With r2SCAN, we obtain for Rb2HOCl (#11) a lattice constant a of 6.635 Å, a lattice constant b of 4.448 Å, a lattice constant c of 8.604 Å, a density of 3.067 g/cm³, a mean distance to the nearest neighbour of 2.114 Å and a β of the conventional cell of 107.7 °.
Calculations on VMo3Cu4Al4 (#107) with PBEsol yield a volume of 13.7 Å³ per atom.
With HSE06, we obtain for Sr3CaSb4N4 (Cm) an energy of mixing from CaSbN and SrSbN in the P21/m structure of 8.786 meV/atom.
With r2SCAN, we obtain for MgCaO2 (R-3m) (-0.8% biaxial strain in the (0001) plane) a static dielectric constant of 12.3.